PET-OMat-S (machine-learned potential) gives neutral V_{Ca} (site 2 of 2) in Ca3As2P (space group #189) (36-atom cell, chemical potentials of the pure elements) a defect formation energy of 3.80 eV. r2SCAN+SOC predicts that a neutral Sb vacancy in Ba2Mg4Sn3Sb (space group P-4m2) (40-atom cell, from the pure elements) (remark: doubtful: it includes the strain energy of another functional's geometry) has a defect formation energy of 1.55 eV. HSE06 hybrid DFT gives neutral V_{Ca} in CaLaRh4In2 (space group #187) (32-atom cell, chemical potentials of the pure elements) (remark: doubtful: it includes the strain energy of another functional's geometry) a defect formation energy of 4.15 eV. r2SCAN meta-GGA predicts that a neutral O interstitial in Heusler ZrAu2In (space group Fm-3m) (32-atom cell, from the pure elements) has a defect formation energy of -1.19 eV. optPBE-vdW predicts that neutral Sb_{Cu} in Cs5CuSb2 (space group #166) (32-atom cell, chemical potentials of the pure elements) (remark: doubtful: it includes the strain energy of another functional's geometry) has a defect formation energy of -0.09 eV. optB86b-vdW gives neutral Ir_{i} in IrGe4 (space group #15) (in the iridium-rich limit, using a cell of 30 atoms) (remark: doubtful: it includes the strain energy of another functional's geometry) a defect formation energy of 1.20 eV. r2SCAN+D3(BJ) predicts that neutral V_{Mo} in CaMo2O4 (space group #63) (42-atom cell, chemical potentials of the pure elements) has a defect formation energy of -1.04 eV. r2SCAN+SOC gives neutral V_{Ta} in TaIr7 (space group #225) (in the iridium-rich limit, using a cell of 32 atoms) (remark: doubtful) a defect formation energy of 0.76 eV. DFT (PBEsol) gives neutral O_{i} in LaCoGeN (space group #129) (32-atom cell, chemical potentials of the pure elements) a defect formation energy of -2.05 eV. r2SCAN meta-GGA gives neutral Fe_{Ti} (site 2 of 2) in Ti3FePd12 (space group #187) (48-atom cell, chemical potentials of the pure elements) a defect formation energy of 2.25 eV. SevenNet-l3i5 (machine-learned potential) predicts that a neutral Mg vacancy (site 2 of 5) in Mg5Zn3O8 (space group P3m1) (48-atom cell, from the pure elements) has a defect formation energy of 7.24 eV. r2SCAN meta-GGA predicts that neutral V_{As} (site 2 of 3) in Al8P2As3Sb3 (space group #8) (32-atom cell, chemical potentials of the pure elements) has a defect formation energy of 4.29 eV. PET-OMat-S (machine-learned potential) predicts that a neutral Ge vacancy in V6WGe (space group Pm-3) (32-atom cell, from the pure elements) has a defect formation energy of 4.55 eV. GAM predicts that a neutral Y vacancy in Y2Sc4Ge3O2 (space group I4/mmm) (33-atom cell, from the pure elements) (remark: doubtful: it includes the strain energy of another functional's geometry) has a defect formation energy of 3.15 eV. rVV10 gives neutral Sn_{Pt} in NbSnPt2S8 (space group #12) (24-atom cell, chemical potentials of the pure elements) (remark: doubtful: the cells may differ in a second way, such as a distortion that only some of them made, so their differences needn't come from the stated change) a defect formation energy of -0.26 eV. TM gives neutral V_{Ti} (13-fold site) in Ti4FeZn (space group #123) (24-atom cell, chemical potentials of the pure elements) (remark: doubtful: it includes the strain energy of another functional's geometry) a defect formation energy of 3.93 eV. DFT (PBEsol) predicts that neutral V_{Tl} in PdAgTl2Cl6 (space group #225) (40-atom cell, chemical potentials of the pure elements) (remark: doubtful) has a defect formation energy of 1.67 eV. r2SCAN meta-GGA predicts that neutral Bi_{i} in CaSn2Bi2 (space group #63) (30-atom cell, chemical potentials of the pure elements) has a defect formation energy of 0.65 eV. r2SCAN meta-GGA predicts that neutral V_{N} (site 8 of 8) in Hf3Zr4TiN8 (space group #8) (48-atom cell, chemical potentials of the pure elements) (remark: doubtful) has a defect formation energy of 3.54 eV. r2SCAN+D4 predicts that neutral Al_{Mg} (site 1 of 2) in Mg3AlB8 (space group #191) (48-atom cell, chemical potentials of the pure elements) (remark: doubtful: it includes the strain energy of another functional's geometry) has a defect formation energy of 0.07 eV. HSE06 hybrid DFT gives a neutral Na vacancy (site 2 of 3) in Na3HgF6 (space group R3) (30-atom cell, from the pure elements) (remark: doubtful: it includes the strain energy of another functional's geometry) a defect formation energy of 6.64 eV. DFT (PBEsol) gives a neutral Te-on-S antisite (site 2 of 2) in Cd6S2SeTe3 (space group P3m1) (36-atom cell, from the pure elements) a defect formation energy of 0.33 eV. N12 predicts that neutral S_{Rh} in RhBiS2 (space group #166) (28-atom cell, chemical potentials of the pure elements) (remark: doubtful: it includes the strain energy of another functional's geometry) has a defect formation energy of 3.23 eV. r2SCAN meta-GGA gives neutral V_{Ta} in Sr2TaNbO6 (space group #123) (40-atom cell, chemical potentials of the pure elements) (remark: doubtful) a defect formation energy of 1.26 eV.